First-principles data

## rhombohedral Zr₄C₃N (space group #166), N-site S, 1 out of 4
PBE results
N(E) within ~0.4 eV of E_F: 0.192 states/eV per atom